Computed values

Crystal; Symmetry; System; Theory; Result
K4Cd4As2BiSb; I4mm; biaxially strained by -1.2% in the (110) plane; PET-OMat-S (machine-learned potential); "strain energy Es 1.291 meV per atom; mean in-plane stress (negative in compression) -0.564 GPa"
Mg2PbZnTe4 (magnesium lead zinc telluride); Pm; under uniaxial strain of +0.5% in the [100] direction; DFT (PBEsol); volume per atom 32.9 Å^3/atom